First-principles data

vacant O site at the 180° domain wall lying in the (010) plane of the polar o-phase (Pca2₁) of Hf0.5Zr0.5O2, tetragonal displacement pattern kept, polar layers unshifted, cations ordered on alternate (001) planes, 0 charge state, defect at (x, y, z) = (0.25, 0.75, 0.25) of the nonpolar parent cell, 3-fold O site, areal defect density 1/(53 Å²) on the wall by r2SCAN+rVV10 (remark: not checked against measurements) => binding energy to the wall (positive if they attract) 0.074 eV, size of its energy difference between the two domains 0.028 eV
wurtzite GaN with F replacing N at the 180° domain wall on (10-10), zigzag IDB*, defect charge +2 e, 1 defect/99 Å² of domain wall by r2SCAN on r2SCAN+rVV10 geometries (remark: not checked against measurements; uncorrected for its images' field, which can attract the wall) => binding energy to the wall (positive if they attract) 0.353 eV, size of its energy difference between the two domains 0.000 eV
N on the O sublattice at the 180° domain boundary on (100) in polar orthorhombic Hf0.5Zr0.5O2 (Pca2_1, No. 29), with the tetragonal pattern reversed and the polar layers in register, cations ordered in planes that alternate along c, charge -1, defect at (0.25, 0.25, 0.25) of the non-polar parent's cell, 4-fold O site, one defect per 51 Å² of wall by PBEsol on r2SCAN+rVV10 geometries (remark: not checked against measurements; a lower state, in which the wall leaves or distant rows reverse, isn't counted; uncorrected for its images' field, which can attract the wall) => binding energy to the wall (positive if they attract) -0.017 eV
Y on the Hf sublattice at the 180° domain boundary on (010) in polar orthorhombic HfO2 (Pca2_1, No. 29), locally Pbca boundary, tetragonal motif reversed, polar layers not offset, defect with charge -1 at (0, 0, 0) in the paraelectric parent cell, 53 Å² of boundary per defect by r2SCAN+rVV10 (remark: not checked against measurements; uncorrected for its images' field, which can attract the wall) => binding energy to the wall (positive if they attract) 0.042 eV, size of its energy difference between the two domains 0.000 eV
wurtzite AlN with Ta replacing Al at the 180° domain wall on (10-10), zigzag IDB*, defect charge +2 e, 1 defect/185 Å² of domain wall by LDA on r2SCAN+rVV10 geometries (remark: not checked against measurements; uncorrected for its images' field, which can attract the wall) => binding energy to the wall (positive if they attract) 0.114 eV, size of its energy difference between the two domains 0.000 eV
wurtzite ZnO with Be replacing Zn at the 180° domain wall on (21-30), kinked IDB*, kink spacing 2½ cells, migrating by kink motion, charge state 0, one defect per 89 Å² of wall by HSE06 on r2SCAN+rVV10 geometries (remark: not checked against measurements) => binding energy to the wall (positive if they attract) 0.110 eV, size of its energy difference between the two domains 0.001 eV
wurtzite AlN with C replacing N at the 180° domain wall on (10-10), zigzag wall with the IDB* structure, biaxial strain ⊥ c = +2%, q = -1, wall area 93 Å²/defect by HSE06 on r2SCAN+rVV10 geometries (remark: not checked against measurements; uncorrected for its images' field, which can attract the wall) => binding energy to the wall (positive if they attract) 0.029 eV, size of its energy difference between the two domains 0.000 eV
aluminum substituted for hafnium at the head-to-tail 90° domain wall on the (011) plane of HfO2 (space group Pca2_1), one defect of charge -1 per 74 Å² of twin boundary, at (0, 0, 0) in the nonpolar parent cell, b and c swapped across the boundary by (a,c,b) by r2SCAN+rVV10 (remark: not checked against measurements; the periodic cell distorts the wall's potential step; the wall slides freely from some places; uncorrected for its images' field, which can attract the wall) => binding energy to the wall (positive if they attract) 0.326 eV
nitrogen substituted for oxygen at the head-to-tail 90° domain wall on the (011) plane of HfO2 (space group Pca2_1), a twin that exchanges b and c, by the operation (a,c,b), charge -1, defect at (0.25, 0.75, 0.75) of the non-polar parent's cell, 3-fold O site, one defect per 74 Å² of wall by PBEsol on r2SCAN+rVV10 geometries (remark: not checked against measurements; the periodic cell distorts the wall's potential step; the wall slides freely from some places; uncorrected for its images' field, which can attract the wall) => binding energy to the wall (positive if they attract) 0.126 eV
wurtzite GaN with Mg replacing Ga at the 180° domain wall on (10-10), zigzag IDB*, defect charge -1 e, 1 defect/99 Å² of domain wall by r2SCAN on r2SCAN+rVV10 geometries (remark: not checked against measurements; uncorrected for its images' field, which can attract the wall) => binding energy to the wall (positive if they attract) 0.095 eV, size of its energy difference between the two domains 0.000 eV
paired Al_Zr and V_O at the 180° DW on (100) in o-ZrO2 (Pca2_1), wall: tetragonal pattern retained and polar layers in register, charge: +1, defect positions: (0, 0, 0) and (0.25, -0.25, 0.25) in nonpolar parent cell, site: O (CN 3), wall area per complex: 51 Å² by r2SCAN on r2SCAN+rVV10 geometries (remark: not checked against measurements; the defect partly reverses its neighbours; the wall slides freely from some places; the fixed cell favours places midway through a step; uncorrected for its images' field, which can attract the wall) => binding energy to the wall (positive if they attract) 0.171 eV
Sc in place of Al paired with Sc in place of Al at the 180° domain wall on (10-10) in wurtzite AlN, the zigzag inversion boundary IDB*, charge 0, defect at (0.333, 0.667, 0) and (-0.333, 0.333, -0.5) of the non-polar parent's cell, one defect per 93 Å² of wall by LDA on r2SCAN+rVV10 geometries (remark: not checked against measurements) => binding energy to the wall (positive if they attract) 0.174 eV, size of its energy difference between the two domains 0.001 eV
B in place of Al at the 180° domain wall on (10-10) in wurtzite AlN, the zigzag inversion boundary IDB*, charge 0, one defect per 185 Å² of wall by PBEsol on r2SCAN+rVV10 geometries (remark: not checked against measurements) => binding energy to the wall (positive if they attract) 0.148 eV, size of its energy difference between the two domains 0.000 eV
Ga in place of Al at the 180° domain wall on (10-10) in wurtzite AlN, the zigzag inversion boundary IDB*, charge 0, one defect per 185 Å² of wall by HSE06 on r2SCAN+rVV10 geometries (remark: not checked against measurements) => binding energy to the wall (positive if they attract) 0.001 eV, size of its energy difference between the two domains 0.000 eV
wurtzite AlN with Hf replacing Al at the 180° domain wall on (21-30), kinked IDB* (one kink per 2½ cells) advancing by kink motion, +2% biaxial strain in the plane normal to the polar axis, defect charge +1, wall area per defect 82 Å² by HSE06 on r2SCAN+rVV10 geometries (remark: not checked against measurements; uncorrected for its images' field, which can attract the wall) => binding energy to the wall (positive if they attract) 0.106 eV, size of its energy difference between the two domains 0.000 eV
paired Sr_Hf and V_O at the 180° DW on (100) in o-HfO2 (Pca2_1), with the tetragonal pattern reversed and the polar layers in register, charge 0, defect at (0, 0, 0) and (0.25, -0.25, 0.25) of the non-polar parent's cell, 3-fold O site, one defect per 51 Å² of wall by LDA on r2SCAN+rVV10 geometries (remark: not checked against measurements; the wall slides freely from some places) => binding energy to the wall (positive if they attract) 1.193 eV
Al on the Hf sublattice at the 180° domain boundary on (010) in polar orthorhombic Hf0.5Zr0.5O2 (Pca2_1, No. 29), with the tetragonal pattern kept and the polar layers in register, cations ordered in planes that alternate along c, at +1% biaxial strain across the polar axis, charge -1, defect at (0, 0, 0) of the non-polar parent's cell, one defect per 53 Å² of wall by PBEsol on r2SCAN+rVV10 geometries (remark: not checked against measurements; the wall slides freely from some places; the wall is held partway through a step, so it depends on the defects' spacing; uncorrected for its images' field, which can attract the wall) => binding energy to the wall (positive if they attract) 0.354 eV
wurtzite AlN with a nitrogen vacancy at a 180° domain wall on the (10-10) plane, zigzag wall with the IDB* structure, biaxial strain ⊥ c = +4%, q = +1, wall area 94 Å²/defect by HSE06 on r2SCAN+rVV10 geometries (remark: not checked against measurements; uncorrected for its images' field, which can attract the wall) => binding energy to the wall (positive if they attract) 0.147 eV, size of its energy difference between the two domains 0.000 eV
F in place of O at the 180° domain wall on (010) in polar orthorhombic (Pca21) HfO2, with the tetragonal pattern kept and the polar layers in register, charge +1, defect at (0.25, 0.75, 0.25) of the non-polar parent's cell, 3-fold O site, one defect per 53 Å² of wall by LDA on r2SCAN+rVV10 geometries (remark: not checked against measurements; uncorrected for its images' field, which can attract the wall) => binding energy to the wall (positive if they attract) -0.003 eV, size of its energy difference between the two domains 0.008 eV
O_N–V_Al complex at the 180° domain wall parallel to (10-10) in wz-AlN, zigzag inversion domain boundary IDB*, charge state -2, defect at fractional coordinates (0.333, 0.667, 0) and (0.333, 0.667, -0.5) of the non-polar parent cell, one defect per 93 Å² of wall by r2SCAN+rVV10 (remark: not checked against measurements; the defect partly reverses its neighbours; uncorrected for its images' field, which can attract the wall) => binding energy to the wall (positive if they attract) 0.140 eV, size of its energy difference between the two domains 0.875 eV
wurtzite AlN with Ca replacing Al at the 180° domain wall on (10-10), zigzag IDB*, defect charge -1 e, 1 defect/185 Å² of domain wall by PBEsol on r2SCAN+rVV10 geometries (remark: not checked against measurements; uncorrected for its images' field, which can attract the wall) => binding energy to the wall (positive if they attract) 0.156 eV, size of its energy difference between the two domains 0.000 eV
wurtzite ZnO with Li replacing Zn at the 180° domain wall on (11-20), IDB in the armchair configuration, defect charge q = -1, DW area of 116 Å² per defect by LDA on r2SCAN+rVV10 geometries (remark: not checked against measurements; uncorrected for its images' field, which can attract the wall) => binding energy to the wall (positive if they attract) 0.023 eV, size of its energy difference between the two domains 0.000 eV
B on the Hf sublattice at the 180° domain boundary on (010) in polar orthorhombic Hf0.5Zr0.5O2 (Pca2_1, No. 29), with tetragonal displacements inverted across the wall and no slip of the polar layers, giving local Pbca order, alternating cation planes normal to c, charge state -1, defect occupying (0, 0, 0) in reduced coordinates of the nonpolar parent, 53 Å² of wall per defect by HSE06 on r2SCAN+rVV10 geometries (remark: not checked against measurements; uncorrected for its images' field, which can attract the wall) => binding energy to the wall (positive if they attract) 0.360 eV, size of its energy difference between the two domains 0.001 eV
Y in place of Hf paired with a vacancy of O at the 180° domain wall on (010) in polar orthorhombic (Pca21) Hf0.5Zr0.5O2, with the tetragonal pattern reversed and the polar layers in register, which is locally Pbca, cations ordered in planes that alternate along c, charge +1, defect at (0, 0, 0) and (0.25, -0.25, 0.25) of the non-polar parent's cell, 3-fold O site, one defect per 53 Å² of wall by r2SCAN+rVV10 (remark: not checked against measurements; uncorrected for its images' field, which can attract the wall) => binding energy to the wall (positive if they attract) 0.031 eV, size of its energy difference between the two domains 0.000 eV
Na substituting for Li at a (11-20)-oriented 180° domain wall in R3c LiNbO3, Y wall, q = 0, defect at rhombohedral fractional coordinates (0.25, 0.25, 0.25) of the non-polar parent, wall area per defect 82 Å² by HSE06 on r2SCAN+rVV10 geometries (remark: not checked against measurements) => binding energy to the wall (positive if they attract) 0.018 eV, size of its energy difference between the two domains 0.001 eV
S in place of N at the 180° domain wall on (10-10) in wurtzite AlN, the zigzag inversion boundary IDB*, charge +1, one defect per 93 Å² of wall by LDA on r2SCAN+rVV10 geometries (remark: not checked against measurements; a deeper place may be missing; uncorrected for its images' field, which can attract the wall) => binding energy to the wall (positive if they attract) 0.072 eV
wurtzite GaN with In replacing Ga at the 180° domain wall on (21-30), kinked IDB*, kink spacing 2½ cells, migrating by kink motion, charge state 0, one defect per 87 Å² of wall by r2SCAN on r2SCAN+rVV10 geometries (remark: not checked against measurements) => binding energy to the wall (positive if they attract) 0.018 eV, size of its energy difference between the two domains 0.000 eV
Ge in place of Al at the 180° domain wall on (10-10) in wurtzite AlN, the zigzag inversion boundary IDB*, charge +1, one defect per 93 Å² of wall by r2SCAN+rVV10 (remark: not checked against measurements; uncorrected for its images' field, which can attract the wall) => binding energy to the wall (positive if they attract) 0.017 eV, size of its energy difference between the two domains 0.000 eV
Ti on the Hf sublattice at the 180° domain boundary on (010) in polar orthorhombic HfO2 (Pca2_1, No. 29), locally Pbca boundary, tetragonal motif reversed, polar layers not offset, defect with charge 0 at (0, 0, 0) in the paraelectric parent cell, 53 Å² of boundary per defect by r2SCAN on r2SCAN+rVV10 geometries (remark: not checked against measurements) => binding energy to the wall (positive if they attract) -0.003 eV, size of its energy difference between the two domains 0.000 eV
substitutional V on the Nb site at the 180° (11-20) domain wall of LiNbO3 (R3c), Y wall, q = 0, defect at rhombohedral fractional coordinates (0, 0, 0) of the non-polar parent, wall area per defect 82 Å² by r2SCAN+rVV10 (remark: not checked against measurements) => binding energy to the wall (positive if they attract) -0.017 eV, size of its energy difference between the two domains 0.000 eV
P in place of N at the 180° domain wall on (21-30) in wurtzite AlN, an IDB* with a kink every 2½ cells, whose step moves those kinks, charge 0, one defect per 82 Å² of wall by HSE06 on r2SCAN+rVV10 geometries (remark: not checked against measurements; a deeper place may be missing) => binding energy to the wall (positive if they attract) 0.055 eV
paired Si_Hf and V_O at the 180° DW on (010) in o-Hf0.5Zr0.5O2 (Pca2_1), with the tetragonal pattern reversed and the polar layers in register, which is locally Pbca, cations ordered in planes that alternate along c, charge 0, defect at (0, 0, 0) and (0.25, -0.25, -0.25) of the non-polar parent's cell, 3-fold O site, one defect per 53 Å² of wall by PBEsol on r2SCAN+rVV10 geometries (remark: not checked against measurements; the defect partly reverses its neighbours) => binding energy to the wall (positive if they attract) -0.022 eV, size of its energy difference between the two domains 0.050 eV